Simulation summary

r2SCAN, with independent particles gives W5Al3 (P4/mmm, No. 123) an imaginary part of the film's refractive index at 248 nm of 2.83 and a n (film, λ = 248 nm) of 2.41.
r²SCAN predicts that Mn4Fe3Co8Ge (Pm-3m, No. 221) has an elastic shear modulus of 121 GPa and an elastic modulus (E) of 304 GPa.